Simulation summary

Q: What does DFT (PBEsol) give for the band of the antisymmetric C-H stretch of CH3 bonded to C (4 modes per cell) at the reacting site after the step O-H* + SiMe3(NEt2) → O-SiMe2(NEt2)* + CH4 on amorphous SiO2 with 4.1 OH per nm² (1.5 nm² cell) (remark: such values missed their lab check in r2SCAN+rVV10; one small patch, and a learned potential made the glass; the product may have lower forms)?
A: The harmonic wavenumber (intensity-weighted mean) is 3037 cm-1.